Computed values

[DFT (LDA)] Br2F2PdRb2 (space group Pmm2) (remark: doubtful): mean electronic dielectric constant ε∞ = 2.942, mean long-wavelength refractive index = 1.715
[DFT-PBEsol] Be2Mg2OTe3 (space group P-4m2) (remark: doubtful): mean electronic dielectric constant ε∞ = 7.339, mean long-wavelength refractive index = 2.709
[DFT-PBEsol] Cd2AlNO2 (space group Cmc21) (remark: doubtful): mean electronic dielectric constant ε∞ = 5.599, mean long-wavelength refractive index = 2.366
[DFT-PBEsol] Cu2MgSSe3Si (space group Cm) (remark: doubtful): mean electronic dielectric constant ε∞ = 8.173, mean long-wavelength refractive index = 2.859
[DFT-PBEsol] Hg2Mg3S6Zn (space group P3m1) (remark: doubtful): mean electronic dielectric constant ε∞ = 6.453, κl,avg (300 K) = 2.592 W/m·K, lattice thermal conductivity perpendicular to the c axis at 300 K = 3.567 W/m·K, phonon thermal conductivity along the c-axis at 300 K = 0.642 W/m·K, directionally averaged lattice thermal conductivity at 300 K without isotope scattering = 2.653 W/m·K, mean long-wavelength refractive index = 2.540
[DFT-r2SCAN] CuAlS2 (space group P-4m2): mean electronic dielectric constant ε∞ = 5.945, mean long-wavelength refractive index = 2.438; vs expt.: CuAlS2 (chalcopyrite, I-42d): refractive index 2.4
[DFT-PBEsol] Ti3Si4C7 (space group R3m), -2% biaxial strain in the (10-10) plane (remark: doubtful): mean electronic dielectric constant ε∞ = 12.88, mean long-wavelength refractive index = 3.590
[DFT-PBEsol] F6LiV (space group C2/m), uniaxial [001] strain of -2.4%: mean electronic dielectric constant ε∞ = 2.462, mean long-wavelength refractive index = 1.569
[AK13] wolframite-type O4ScTa, -3% strain along the [010] axis, no transverse cell relaxation: mean electronic dielectric constant ε∞ = 4.659, mean long-wavelength refractive index = 2.158
[DFT-PBEsol] Al2In3P5 (space group I-4m2) (remark: doubtful): mean electronic dielectric constant ε∞ = 9.855, κl,avg (300 K) = 24.10 W/m·K, lattice thermal conductivity perpendicular to the c axis at 300 K = 28.75 W/m·K, directionally averaged lattice thermal conductivity at 300 K without isotope scattering = 24.16 W/m·K, mean long-wavelength refractive index = 3.139
[DFT-r2SCAN] BaBiLuO6Sr (space group F-43m): mean electronic dielectric constant ε∞ = 4.407, mean long-wavelength refractive index = 2.099, extraordinary minus ordinary refractive index = 0.000
[DFT-PBEsol] AsHg4P7 (space group P1) (remark: doubtful): mean electronic dielectric constant ε∞ = 13.79, mean long-wavelength refractive index = 3.713
[DFT-PBEsol] Mo3O12W (space group Cm) (remark: doubtful): mean electronic dielectric constant ε∞ = 5.875, mean long-wavelength refractive index = 2.424
[DFT-PBEsol] Ca2SnTe3 (space group Immm), uniaxial [010] strain of +1% (remark: doubtful): mean electronic dielectric constant ε∞ = 12.21, mean long-wavelength refractive index = 3.494
[DFT-r2SCAN] K3MoNaO8W (space group P3m1): mean electronic dielectric constant ε∞ = 2.619, mean long-wavelength refractive index = 1.618, extraordinary minus ordinary refractive index = 0.031
[DFT-PBEsol] AsCaMgPSr (space group Cmc21) (remark: doubtful): mean electronic dielectric constant ε∞ = 8.908, mean long-wavelength refractive index = 2.985
[DFT-PBEsol] Mg2Cd5Te7 (space group Imm2) (remark: doubtful): mean electronic dielectric constant ε∞ = 7.688, mean long-wavelength refractive index = 2.773
[DFT-PBEsol] I4InK3 (space group I4/mmm), +3% strain along the [100] axis, no transverse cell relaxation: mean electronic dielectric constant ε∞ = 3.889, mean long-wavelength refractive index = 1.972
[DFT-PBEsol] Ca2O6TiZr (space group C2/m), lattice fixed to that of Sr2ZrTiO6: mean electronic dielectric constant ε∞ = 5.414, mean long-wavelength refractive index = 2.327
[DFT-r2SCAN] Al2Cu2S3Se (space group Pm): mean electronic dielectric constant ε∞ = 4.317, mean long-wavelength refractive index = 2.078
[DFT-PBEsol] cubic perovskite LiO3Ta: mean electronic dielectric constant ε∞ = 5.298, mean long-wavelength refractive index = 2.302, extraordinary minus ordinary refractive index = 0.000; vs expt.: LiO3Ta (R3c): electronic permittivity 4.53 (single crystal, along c, 300 K, infrared reflectivity fit), refractive index 2.175 (single crystal, at 589 nm), size of the birefringence 0.002 (at 632.8 nm)
[DFT-PBEsol] GaS2ScSeTeZn (space group P1): mean electronic dielectric constant ε∞ = 7.434, mean long-wavelength refractive index = 2.727
[r²SCAN+D3(BJ)-ATM] O2SSb2 (space group Pnnm): mean electronic dielectric constant ε∞ = 10.05, mean long-wavelength refractive index = 3.170
[DFT-PBEsol] GaNa2Se6Tl (space group Cm) (remark: doubtful): mean electronic dielectric constant ε∞ = 31.53, mean long-wavelength refractive index = 5.615